Q: What does r2SCAN+rVV10 give for Bi1 Cl2 F2 Rb1 in P2₁/m, #11?
A: The volume per atom is 25.4 Å³ per atom.